Simulation summary

Formula & Symmetry & Case & Functional & Theoretical offset of the absorption edge above E$_{g}$ [eV] & Polarization-dependent absorption edge shift [eV] & Linear absorption coefficient at a wavelength of 589 nm [per μm] & Theoretical maximum solar cell efficiency for a film 500 nm thick [%] & Real part of the complex refractive index at 589 nm & Δn(589 nm) \\
\hline
F$_{6}$NaSb & Fm$\bar{3}$m & gap: HSE06, wavelength: 589, thickness: 500 & an independent-particle absorption spectrum (r2SCAN, shifted to HSE06's gap) & 0.71 & 0.00 & 0.00 & 0.0 & 1.33 & 0.000 \\
YAgCdP2 & P3m1 & gap: HSE06, wavelength: 589, thickness: 500 & an independent-particle absorption spectrum (r2SCAN, shifted to HSE06's gap) & 0.29 & 0.20 & 14.33 & 26.6 & 4.86 & 0.502 \\